{"formula": "In4 N3 P1", "sg": "P3m1", "case": "Cd-for-In substitution (Cd_In) (site 2 of 4), substitution level 1/16", "xc": "HSE", "remark": "doubtful: it includes the strain energy of another functional's geometry", "ΔE_sub [eV]": 0.96}
{"formula": "In3Al4P6As", "sg": "Cm", "case": "neutral In vacancy (site 3 of 3), 42-atom cell, from the pure elements", "xc": "LDA", "remark": "doubtful: it includes the strain energy of another functional's geometry", "E_form [eV]": 4.53}
{"formula": "Mg5AuZn2", "sg": "Fmmm", "case": "neutral Mg vacancy (6-fold site), 32-atom cell", "xc": "HSE", "DOS within ~0.4 eV of E_F [states/eV per atom]": 0.276}
{"formula": "palladium telluride Pd5Te", "sg": "Cmmm", "case": "(010) slab, d_slab = 11.5 Å", "xc": "r²SCAN+SOC", "computed electronic band gap [eV]": 0.00, "measured": "bulk Pd5Te (phase not stated): band gap 0 eV (a metal, no gap)"}
{"formula": "intermetallic MgTi2Ga2(101) surface", "sg": "P4/mbm", "case": "d_slab = 9.2 Å", "xc": "r²SCAN", "DOS within ~0.2 eV of E_F [states/eV per atom]": 0.710}
{"formula": "sodium cobalt nickel oxide NaCoNi2O6", "sg": "C2/m", "case": "N-for-O substitution (N_O) (site 1 of 2), substitution level 1/30", "xc": "PBEsol+DMFT", "largest paramagnetic-state d-shell local moment at long times [μ_B]": 0.679, "maximum equal-time d-shell moment [μ_B]": 1.515}
{"formula": "C2 O1 Ti3", "sg": "C2/m", "case": "neutral Ti vacancy (V_Ti) (site 1 of 2), cell size N_atoms = 36", "xc": "r²SCAN", "DOS within ~0.4 eV of E_F [states/eV per atom]": 0.285}
{"formula": "intermetallic V4CrMn(110) surface", "sg": "P4/mmm", "case": "d_slab = 4.1 Å", "xc": "r²SCAN", "DOS within ~0.2 eV of E_F [states/eV per atom]": 1.518}
{"formula": "Be3 S2 Se2 Zn1", "sg": "Cmm2", "case": "Br-for-S substitution (Br_S), substitution level 1/8", "xc": "r²SCAN", "unit cell dimension a [Å]": 7.358, "b-axis length [Å]": 7.349, "c lattice constant [Å]": 5.135, "change in average atomic volume [%]": 1.728}
{"formula": "W2Mo3S6Se4", "sg": "Cm", "xc": "rVV10", "remark": "doubtful", "m_e* [m₀]": 0.70}
{"formula": "Cs2NaVO4", "sg": "P21/m", "case": "neutral Cs vacancy (7-fold site), 32-atom cell", "xc": "r²SCAN", "mean radial displacement of the defect's first coordination shell (positive outward) [Å]": 0.099, "largest displacement magnitude among host-lattice atoms [Å]": 0.351}
{"formula": "gold tin arsenide AuSnAs", "case": "thin film exposing the (11-20) face, about 8 Å thick, orientation given in the ordered crystal's axes, with lithium in place of the outermost gold", "xc": "HSE", "computed electronic band gap [eV]": 0.00}
{"formula": "yttrium aluminum niobium oxide YAlNb2O8", "sg": "C2", "xc": "MS2", "remark": "doubtful", "direction-averaged hole mass m_h (harmonic mean) [m₀]": 2.521}
{"formula": "hafnium titanium tin sulfide HfTiSnS6", "sg": "Cm", "case": "neutral S vacancy (V_S) (next to 1 Sn and 2 Ti), 27 atoms per supercell, pure elements as reference", "xc": "LDA", "remark": "doubtful: it includes the strain energy of another functional's geometry", "E_form [eV]": 1.65}
{"formula": "francium selenide Fr2Se", "sg": "Fm-3m", "case": "(110) slab, d_slab = 6.0 Å", "xc": "HSE", "electron affinity χ [eV]": 1.37}
{"formula": "Hf4TaSSe9", "sg": "P1", "case": "neutral Hf vacancy (site 2 of 4), 30-atom cell, from the pure elements", "xc": "r²SCAN", "remark": "doubtful: it includes the strain energy of another functional's geometry", "E_form [eV]": 5.75}
{"formula": "intermetallic Hf4Zr3Ti", "sg": "Pmn21", "case": "Na-for-Zr substitution (Na_Zr) (site 1 of 2), substitution level 1/12", "xc": "HSE", "ΔE_sub [eV]": 2.15}
{"formula": "intermetallic Co2Ni7(11-20) surface", "sg": "P-31m", "case": "d_slab = 8.5 Å", "xc": "r²SCAN", "DOS within ~0.2 eV of E_F [states/eV per atom]": 0.937, "spin polarization P close to the Fermi level [%]": -73.76, "maximum local spin moment [μ_B]": 2.050}
{"formula": "zirconium tantalum germanide Zr2TaGe2", "sg": "P4/mbm", "case": "neutral Ge-on-Zr antisite (Ge_Zr), cell size N_atoms = 40", "xc": "r²SCAN+D3(BJ)", "DOS within ~0.4 eV of E_F [states/eV per atom]": 0.438}
{"formula": "TaW3S7Te", "sg": "P3m1", "case": "neutral S vacancy (site 7 of 7), 36-atom cell, from the pure elements", "xc": "HSE06+D3(BJ)", "remark": "doubtful: it includes the strain energy of another functional's geometry", "E_form [eV]": 3.32}
{"formula": "hafnium gold nitride HfAuN", "sg": "R-3m", "case": "(11-20) slab, d_slab = 10.5 Å", "xc": "r²SCAN", "⟨d_NN⟩ [Å]": 2.313, "slab thickness d between the centres of the outermost atoms [Å]": 8.971, "separation of the closest pair of atoms [Å]": 2.025}
{"formula": "CaH2O2", "sg": "P-3m1", "case": "neutral O vacancy, 45-atom cell, from the pure elements", "xc": "SevenNet-l3i5+D3(BJ) (machine-learned potential)", "E_form [eV]": 4.41}
{"formula": "intermetallic AgCuAl6", "sg": "Fm-3m", "case": "Mn-for-Cu substitution (Mn_Cu), substitution level 1/4", "xc": "MACE-MPA-0 (machine-learned potential)", "ΔE_sub [eV]": -0.38}
{"formula": "titanium tantalum niobium carbide Ti4TaNb3C8", "sg": "C2/m", "case": "neutral Nb vacancy (V_Nb) (site 1 of 2), 48 atoms per supercell, pure elements as reference", "xc": "r²SCAN", "E_form [eV]": 5.80}